First-principles data

Crystal, Symmetry, System, Theory, Calculated band gap [eV], lab value
In₂ScN₃, P3̄m1, -, DFT-HSE06, 2.35, -
Rh₃Sn₂S₂, R3̄m, on the lattice of Ni3Sn2S2, DFT-r2SCAN, 0.00, -
sphalerite zinc telluride, -, at 3 GPa, HSE06@PBE, 2.50, "ZnTe (sphalerite, F-43m) at ambient pressure: band gap = 2.25 eV (at Γ)"
Si₂CSn, Fmm2, +1% uniaxial strain along [001], LAK, 0.29, -
zinc-blende BeSe, F-43m, -1.2% uniaxial strain along [110], SCAN, 3.00, unstrained BeSe (F-43m): band gap = 4.2 eV
MgCdSe2, R3m, -, HSE06@PBE, 2.19, -
GaBPSb, P3m1, at 6 GPa, HSE06@PBE, 1.22, -
TaTiMo2, P2/m, on the lattice of TaWMo2, DFT-PBEsol, 0.00, -